Calculated properties

compound  space group  case  theory  result
monoclinic Ba2SnS4  P21/m  -  r2SCAN  formation energy -1.7 eV atom⁻¹
monoclinic BiRhI6  C2  uniaxially strained by -1.5% along [100]  SevenNet-l3i5+D3(BJ) (machine-learned potential)  E(ε) − E(0) 0.613 meV/atom; uniaxial stress (tension positive) -0.352 GPa